Simulation summary

| Compound | Space group | Functional | Result |
|---|---|---|---|
| CsAgH2 | I-42d, tetragonal | HSE06 | theoretical energy gap 3.54 eV |
| Cd2ZnAsI3 | Pm | r2SCAN+rVV10 | E_form -0.49 eV per atom |
| Hf3NbCo8 | R3m | r²SCAN | E_form -0.20 eV per atom |
| ScCo2RhB | P4/mmm, tetragonal | r²SCAN | mean atomic volume 12.3 Å3/atom |
| Rh3PtGa2 | P2/m | r²SCAN | σ_abs/V for a small spherical nanoparticle in water at λ = 400–700 nm 15 μm²/μm³; σ_abs/V for a small spherical nanoparticle in water at λ = 700–1350 nm 4.4 μm²/μm³ |
| C13H18BF4NO2 | P21, monoclinic | r2SCAN+rVV10 | mean atoms-in-molecules (AIM) charge on C 0.17 e; mean atoms-in-molecules (AIM) charge on H 0.13 e; mean atoms-in-molecules (AIM) charge on B 2.52 e; mean atoms-in-molecules (AIM) charge on O -1.20 e; mean atoms-in-molecules (AIM) charge on N -1.11 e; mean atoms-in-molecules (AIM) charge on F -0.86 e |
| PtBi2 | Pnnm | r2SCAN+rVV10 | Pt 5d electron count per atom (filled states) 9.0; centroid of the occupied Pt 5d PDOS (EF = 0) -3.72 eV; Bi 6s electron count per atom (filled states) 1.8; centroid of the occupied Bi 6s PDOS (EF = 0) -11.17 eV; Bi 6p electron count per atom (filled states) 3.1; centroid of the occupied Bi 6p PDOS (EF = 0) -3.21 eV |
| Rb2KMg2Cl7 | I4/mmm, tetragonal | r2SCAN+rVV10 shifted to the HSE06 gap | refractive index n (λ → ∞) 1.64; electronic contribution to the dielectric constant 2.70; real refractive index (589 nm) 1.66; birefringence in the long-wavelength limit 0.001; Δn at 589 nm 0.001; Abbe's number 51 |
| La4BiTeSe2 | P2/m, monoclinic | r2SCAN+rVV10 | ε2 at 0.5 eV excluding the intraband (Drude) term 53; ε2 at 0.75 eV excluding the intraband (Drude) term 29; ε2 at 1 eV excluding the intraband (Drude) term 9.9; ε2 at 1.25 eV excluding the intraband (Drude) term 4.7; ε2 at 1.5 eV excluding the intraband (Drude) term 3.5; ε2 at 2 eV excluding the intraband (Drude) term 4.4 |
| UTl3 | Pm-3m, cubic | r²SCAN | Fermi-level DOS including spin-orbit effects 0.70 per eV per atom |
| KCoRhSe3 | P21/m, monoclinic | HSE06 | theoretical energy gap 1.74 eV |
| MnNiCuIn | F-43m | r²SCAN | nearest-neighbour bond length d(Mn–Cu) 2.64 angstrom; nearest-neighbour bond length d(Mn–Ni) 2.64 angstrom; nearest-neighbour bond length d(Ni–In) 2.64 angstrom |